Q: What does transition-state theory on RPBE with PBEsol's prefactor give for Co adatom at a close-packed Pd(100) step (remark: the same calculation in r2SCAN+rVV10 missed its lab check on barriers; the slab's magnetism may be an artefact; the prefactor is assumed, and may be tenfold off)?
A: The rate per path of descending the step by exchange (25 °C) is 5.7e+06 s⁻¹, the rate per path of descending the step by exchange (100 °C) is 8.6e+07 s⁻¹, the rate per path of descending the step by exchange (250 °C) is 1.9e+09 s⁻¹ and the rate per path of descending the step by exchange (400 °C) is 1.1e+10 s⁻¹.